Formula & Space group & Case & Functional & Remark & Result \\
\hline
tetragonal SnV₂ & I4/mmm, tetragonal & +2% (100) biaxial strain & GAM & - & density of states within about 0.2 eV of the Fermi level 0.713 states/eV per atom; mean Fermi velocity 3.257 10⁵ m/s; energy relative to the unstrained cell 9.184 meV/atom; mean in-plane stress, positive in tension 5.046 GPa \\
HfZrSnTe6 & P3m1 & - & rev-vdW-DF2 & - & density of states within about 0.2 eV of the Fermi level 0.329 states/eV per atom \\
ScSnTe & P4/nmm & - & r2SCAN meta-GGA & - & density of states within about 0.2 eV of the Fermi level 0.453 states/eV per atom \\
Ti2CoIr3 & R-3m & - & DFT-LDA & - & density of states within about 0.2 eV of the Fermi level 1.295 states/eV per atom \\
cubic F₆LuW & Fm3̄m, cubic & - & r2SCAN meta-GGA & - & density of states within about 0.2 eV of the Fermi level 1.729 states/eV per atom \\
monoclinic CdSnTe₄Zn₂ & C2/m, monoclinic & +3% (010) biaxial strain & HISS & doubtful: this method may have relaxed the cell to another structure than the given one & density of states within about 0.2 eV of the Fermi level 0.075 states/eV per atom; energy relative to the unstrained cell 9.380 meV/atom; mean in-plane stress, positive in tension 0.678 GPa \\
hexagonal Cr₃N & P6₃22, hexagonal & - & HSE06 hybrid DFT & - & density of states within about 0.2 eV of the Fermi level 0.623 states/eV per atom \\
SrHfP2 & R-3m & - & MS2 & - & density of states within about 0.2 eV of the Fermi level 0.115 states/eV per atom \\
tetragonal Au₂MgScY & I4̄m2, tetragonal & - & DFT (PBEsol) & - & density of states within about 0.2 eV of the Fermi level 0.913 states/eV per atom \\
KRuO3 & P21/m & - & PBEsol+SOC & - & density of states within about 0.2 eV of the Fermi level 0.584 states/eV per atom; largest spin moment on one atom 0.557 μB; largest orbital moment on one atom, in size 0.020 μB \\
rhombohedral As₂Sc₃ & R3̄m, rhombohedral & - & HISS & - & density of states within about 0.2 eV of the Fermi level 0.601 states/eV per atom \\
TaW2Mo3 & P4/mmm & - & MS-B86bl & - & density of states within about 0.2 eV of the Fermi level 0.482 states/eV per atom \\
hexagonal CN₄Ta₃Ti₂ & P6̄m2, hexagonal & - & r2SCAN meta-GGA & - & density of states within about 0.2 eV of the Fermi level 0.321 states/eV per atom; spin polarisation near the Fermi level 44.46 %; largest spin moment on one atom 0.433 μB \\
cubic C₄Hf₃Nb & Pm3̄m, cubic & - & r2SCAN meta-GGA & - & density of states within about 0.2 eV of the Fermi level 0.180 states/eV per atom \\
ε-CW₂ & - & - & r2SCAN meta-GGA & - & density of states within about 0.2 eV of the Fermi level 0.536 states/eV per atom \\
SrMg3La2 & P4/mmm & - & PBEsol+SOC & - & density of states within about 0.2 eV of the Fermi level 0.966 states/eV per atom \\